trigonal Sr3CoTa2O9 [P-3m1]; HSE06 hybrid DFT; calculated E_gap: 3.41 eV